{"formula": "bare β-Ga2O3(010)", "case": "C atom (in CHO2; bonded to H and 2 O) of reacted HCOOH (split into CHO2 (on Ga) and H (on O)), coverage 0.73 per nm²", "xc": "r²SCAN ΔSCF on r²SCAN+rVV10 geometries", "remark": "not checked against measurements; the surface is metastable, as it has a lower form; other products may be lower", "initial-state contribution to the C 1s XPS shift relative to C bonded to H and 2 O in the isolated HCOOH molecule [eV]": 1.59}
{"formula": "Ir(CH2CHCH2)3* → Ir(CH2CHCH2)2(CH2CHCH)* + H* on Ir(211) precovered with 7.7 CO/nm²", "case": "1.82 nm² of surface per periodic cell", "xc": "RPBE//rev-vdW-DF2", "remark": "the reactant is unbound in this method, so this means little", "energy barrier for the surface reaction from the adsorbed initial state [eV]": 0.94}
{"formula": "HCOOH* → CHOH* + O* on Ru(0001) precovered with 2.9 PF3/nm²", "case": "1.02 nm² of surface per periodic cell", "xc": "harmonic transition-state theory on rev-vdW-DF2", "remark": "this method missed its lab check on clean surfaces' barriers; any barrier to entering the layer is left out", "log10 of the reactive sticking coefficient at 300 °C, neglecting site blocking by the layer": -3.0}
{"formula": "amorphous Ga-Zn oxide (Ga:Zn = 2:1)", "case": "Ga atom (bonded to 5 O; 3.58 Å from the defect) at an O vacancy (charge +2; the missing O was bonded to 2 Ga and 1 Zn; nearest metals Zn at 1.9 Å, Ga at 1.9 Å, Ga at 3.0 Å, Zn at 3.3 Å and Ga at 3.5 Å)", "xc": "LAK on r²SCAN geometries", "remark": "such values missed their lab check; a learned potential made the glass", "⁷¹Ga quadrupole coupling C_Q (eQV_zz/h) [MHz]": 14.4}
{"formula": "cleavage of the Ge–O bond by H3PO4 in water for the GeH(SiH3)2-OH cluster model of SiGe", "case": "extra explicit waters: 3, etchant: 1 M, mechanism: associative", "xc": "r²SCAN-D4/SMD//B3LYP-D4", "remark": "this method missed its lab check; the change with temperature is unreliable", "log10 of the reaction rate per bond in 1/s from the Eyring equation at 80 °C with 1 M etchant": 5.5, "log10 of the reaction rate per bond in 1/s from the Eyring equation at 160 °C with 1 M etchant": 5.1}
{"formula": "ordered Hf0.5Zr0.5O2", "sg": "Pc", "case": "Ti-Al pair (Ti(Hf)–Al(Zr)), polar orthorhombic phase, Hf and Zr in alternate (001) planes, charge -2, spin 1/2, about C1 symmetry, nucleus: Zr with 7 O at 2.05 to 2.23 Å, 3.4 Å from the atom with the most spin", "xc": "PBEsol on HSE06 geometries", "remark": "hardly checked against measurements for such a metal; the isotropic part lacks core polarization", "axial hyperfine parameter b of ⁹¹Zr (defined by A∥ = a + 2b) [MHz]": 0.03}
{"formula": "Σ99 (771)[1-10] symmetric tilt grain boundary in rock-salt MgO", "xc": "r2SCAN", "remark": "a lower structure may exist; may depend on the cell's size", "distance from the centre of the largest interstitial void to the nearest atomic nucleus [Å]": 1.82}
{"formula": "sandwich of non-crystalline Al2O3 between TiN(001) slabs (oxygen content raised by 5.2 atoms per nm²)", "case": "O atom (bonded to 1 Ti at 1.85 Å and 2 Al at 1.98 to 2.00 Å; bonded to the added Ti; 3.9 Å into the amorphous Al2O3 from the electrode's outer plane) at Ti on Al's site (2.2 Å into the amorphous Al2O3 from the electrode's outer plane) in a stack", "xc": "r²SCAN ΔSCF", "remark": "atoms' shifts narrowly missed their lab check; one small model of the interface; the stack has a lower, rebuilt form", "O 1s core-level shift (CLS) referenced to the same atom in the defect-free cell [eV]": 0.19}
{"formula": "amorphous ternary oxide containing indium and zinc in a mole ratio of 1 to 3", "case": "O atom (bonded to 2 In and 2 Zn; 3.65 Å from the defect) at an O vacancy with one H 3.7 Å away (charge -1; as H on metal; the missing O was bonded to 4 Zn; the metals nearest to the vacant site are Zn at 1.3 Å, Zn at 1.7 Å, Zn at 1.7 Å, Zn at 2.8 Å and In at 3.3 Å)", "xc": "HSE06 on r²SCAN geometries", "remark": "such values missed their lab check; a learned potential made the glass; it may ionize in a larger cell; metals trap two of the electrons, and in HSE06 such forms are almost never as stable as charge +1; includes a lasting rearrangement of the glass", "electric quadrupole coupling constant C_Q of the O-17 nucleus [MHz]": -1.83}
{"formula": "a single Ru adatom on Cu(111) with a quarter monolayer of Cl", "xc": "r²SCAN+rVV10", "remark": "the adatom is metastable, as it's lower once it enters or rearranges the surface; the added element's arrangement is assumed", "shortest interatomic distance to Cl at the equilibrium adsorption site (lowest in energy) [Å]": 2.30, "adatom z coordinate at its ground-state site, with the clean surface's topmost atom at z = 0 [Å]": 0.10, "q_Bader at the most stable adsorption site [e]": 0.50, "size of the adatom's Hirshfeld spin moment at its lowest-energy binding site [μ_B]": 1.96}
{"formula": "CpH adsorbed on Al/Cu-terminated η2-CuAl(001) (axes b < c < a)", "xc": "optB88-vdW//rev-vdW-DF2", "remark": "the same calculation in rev-vdW-DF2 missed its lab check on binding energies", "harmonic-oscillator adsorption free energy at 10 Pa, 200 °C [eV]": -0.36, "harmonic-oscillator adsorption free energy at 10 Pa, 300 °C [eV]": -0.08, "harmonic-oscillator adsorption free energy at 10 Pa, 400 °C [eV]": 0.20}
{"formula": "Pt on W's site in amorphous W39Si23N38", "case": "mean over sites", "xc": "r2SCAN", "remark": "not checked against measurements; a learned potential made the glass; sites were chosen for an easy hop of the host's atom", "ΔE‡ for the hop into a neighboring W vacancy [eV]": 1.34}
{"formula": "Si3N4(0001) (beta phase) with surface concentrations of 6.0 × 10¹⁴ F/cm² and 6.0 × 10¹⁴ NH/cm²", "case": "etch step (*N)2(*NH)SiF + Cl(g) → (*N)2SiClF + *NH• (Cl• breaking the Si-N back bond (to *NH), from the Si side), simulation cell with a 1.50 nm² cross-section parallel to the surface", "xc": "HSE06-D3(BJ)//r²SCAN+rVV10 with a CCSD(T) cluster correction", "remark": "this method missed its lab check on barriers; a higher saddle may lie on the way; a lower path may exist; any barrier to the etchant's arrival is left out; semilocal DFT tends to lower or remove radicals' barriers; the gas has taken charge in one state, which semilocal DFT tends to put too low; the saddle covers only a later part of the step; the saddle may be that of another motion", "activation energy Ea, referenced to the adsorbed state [eV]": 4.38, "highest overall barrier between any state and a later state on the energy profile [eV]": 4.41}
{"formula": "dissociation of Al(N(CH3)2)Cl2* into Al(N(CH3)2)Cl* and Cl* on Al-terminated Ni2Al3(10-11)", "xc": "r²SCAN+rVV10//rev-vdW-DF2", "remark": "the same calculation in rev-vdW-DF2 missed its lab check", "energy barrier for the surface reaction from the adsorbed initial state [eV]": 0.41, "apparent activation energy relative to the gas-phase reactant [eV]": -2.62}
{"formula": "4H-SiC", "sg": "P63mc", "case": "interstitial Pt atom, 4H polytype, charge -1, spin 1/2, about C1 symmetry, nucleus: Si with 4 C at 1.84 to 1.89 Å, 2.98 Å from the atom with the most spin", "xc": "r²SCAN on HSE06 geometries", "spin density integrated over the atom's Voronoi cell [electrons]": 0.014}
{"formula": "amorphous multicomponent oxide with In, Ga and Zn cations in a mole ratio of 5:1:3", "case": "Ga atom (bonded to 4 O at 1.81 to 1.85 Å), defect-free, melt-quenched sample 5", "xc": "HSE06 on r²SCAN geometries", "remark": "such values missed their lab check; a learned potential made the glass", "⁷¹Ga quadrupole coupling C_Q (eQV_zz/h) [MHz]": -10.3}
{"formula": "OH-terminated α-cristobalite SiO2(101) with 4.9 single Si-OH groups per nm²", "case": "band of the bend of OH bonded to Si (mixed with the Si-O stretch of OH bonded to Si; motion of the slab's own bonds; the higher in wavenumber of 2 such; 2 modes per cell) at the reacting site before the step O-SiMe3* + SiCl4 → O-SiCl3* + SiMe3Cl (earlier: SiMe3(NMe2) binds at O-H and loses NMe2 as HNMe2), cell covering 1.6 square nanometres", "xc": "rev-vdW-DF2", "remark": "not checked against measurements", "IR intensity per cell from the dynamic dipole normal to the surface [km/mol]": 14}
{"formula": "hydroxylated α-Al2O3 (0001) facet with bridge-bonded OH at a surface concentration of 15.3/nm²", "case": "C atom (in a molecule with no bond to the surface; bonded to H, 2 C and Pt; one of 4 alike) of intact adsorbed Pt(MeCp)Me3, surface coverage 0.73 nm⁻²", "xc": "PBEsol ΔSCF on r²SCAN+rVV10 geometries", "remark": "not checked against measurements", "core-level C 1s binding-energy shift (relative to C bonded to H, 2 C and Pt in gaseous Pt(MeCp)Me3, a mean over 4 such atoms) [eV]": -0.85}
{"formula": "the gas-phase protolysis RuOF3I + HI → RuOF2I2 + HF", "xc": "r²SCAN-D4//ωB97X-D3(BJ)", "remark": "the same calculation in ωB97M-V missed its lab check on activation energies", "Δ‡H at 298 K (singlet PES, referenced to separated reactants) [kJ mol⁻¹]": 12.8}
{"formula": "glassy In2O3", "case": "In atom (with a share of the trapped electrons; neighbours O at 2.16, 2.17, 2.18 and 2.26 Å; nearest metal In at 2.92 Å; 2.58 Å from the defect) at interstitial H (charge -1; as a hydroxyl; nearest metals In at 2.6 Å, In at 2.7 Å, In at 2.7 Å, In at 2.7 Å and In at 2.9 Å)", "xc": "HSE06 on r²SCAN geometries", "remark": "such values missed their lab check, which had only other elements; a learned potential made the glass; it may ionize in a larger cell; metals trap two of the electrons, and in HSE06 such forms are almost never as stable as charge +1; the sign means little, as η is near 1", "C_Q (e²qQ/h) of ¹¹⁵In [MHz]": 181, "electric field gradient asymmetry parameter": 0.97}
{"formula": "SiH3CH3* dissociation to CH3* and SiH3* on the Si-terminated CoSi2(111) surface at a precoverage of 9.9 Cl nm⁻²", "case": "1.12 nm² of surface per periodic cell", "xc": "harmonic transition-state theory on r²SCAN+rVV10//rev-vdW-DF2", "remark": "the same calculation in rev-vdW-DF2 missed its lab check on clean surfaces' barriers; the surface itself rearranges; the layer has a lower arrangement that the search missed; may include a further rebuilding of the surface; no saddle, and the path may rise further", "log10 k_fwd (s⁻¹) at 200 °C": -21.6, "log10 k_fwd (s⁻¹) at 300 °C": -15.2, "log10 k_fwd (s⁻¹) at 400 °C": -10.7}
{"formula": "a parallel bilayer of CdI2-type CaCl2 in AbC AbC stacking", "case": "sites lettered from the bottom, anions in capitals", "xc": "r²SCAN+rVV10", "remark": "not checked against measurements", "valence band maximum with respect to the top-side vacuum level, at 0.19 of the Γ→K distance [eV]": -8.420, "layer-projected weight of the valence band maximum (VBM) on layer 1 from the bottom [%]": 50, "layer-projected weight of the valence band maximum (VBM) on layer 2 from the bottom [%]": 50, "CBM energy at the M point referenced to the top-surface vacuum level [eV]": -2.331, "contribution of layer 1 from the bottom to the conduction band minimum [%]": 50, "contribution of layer 2 from the bottom to the conduction band minimum [%]": 50}
{"formula": "2H-MoTe2 (P63/mmc) with a substitutional P_Te density of 4.1×10²⁰ cm⁻³ (1.56% of the Te sublattice)", "case": "bulk layered compound, periodic impurities in the neutral charge state, lattice vectors from r2SCAN+rVV10 before doping, SOC off", "xc": "TASK on r²SCAN+rVV10 geometries", "remark": "not checked against measurements; its carriers are neither clearly free nor bound", "EC,K − E_CBM (undoped host) [eV]": 0.027, "shift on doping of the K conduction valley relative to the conduction band minimum [eV]": -0.034, "undoped-host depth of the valence-band extremum at K below the valence-band edge [eV]": 0.038}
{"formula": "polar orthorhombic (Pca21) ZrO2 with Ti on 12.5% of the cation sites", "case": "εxx = εyy = 0% referred to the polar phase's (001) plane, this phase's own lowest-energy orientation, one SQS realization, Zr28Ti4O64", "xc": "r²SCAN+rVV10", "remark": "not checked against measurements", "minimum pseudocubic lattice parameter [Å]": 5.017, "intermediate pseudocubic lattice constant [Å]": 5.057, "longest pseudocubic axis [Å]": 5.260}